Formula; Symmetry; System; Functional; Remark; Result
ScV2Ga4; I4/mmm; (101) surface, 4.0 Å film; LDA; doubtful: it includes the strain energy of another functional's geometry; surface energy 1.7 J/m²
Ag₂In₂SO₃; Pm, monoclinic; neutral missing Ag atom (V_Ag) (next to 2 O), 32 atoms/cell; r²SCAN; -; theoretical gap between filled and empty levels 0.000 eV
ordered Hf₀.₅Zr₀.₅S₁.₅Se₀.₅; C2/m, monoclinic; nanosheet, number of layers: 2; rVV10; -; cleavage energy 0.4 J/m²
CaCo₂SiP (100) surface; I4mm, tetragonal; t_film = 5.7 Å; r²SCAN; -; "mean distance to the nearest neighbour 2.321 Å; distance between the film's outermost nuclei 4.241 Å; shortest distance between two atoms 2.114 Å"
CrIr; P-6m2, hexagonal; Pd at the Ir position (Pd_Ir), substitution level 1/18; HSEsol; -; density of states within about 0.4 eV of the Fermi level 0.669 states/eV per atom
Ir₃Se₂Te₄; C2/m, monoclinic; -; r²SCAN; -; energy of formation -0.4 eV per atom
MgSc₂Ru₄Al; P4/mmm, tetragonal; Si at the Al position (Si_Al), substitution level 1/4; r²SCAN; -; density of states within about 0.4 eV of the Fermi level 0.923 states/eV per atom
BaSc4Al5; P4/mmm; (101) surface, 13.6 Å film; r²SCAN; -; surface energy 1.3 J/m²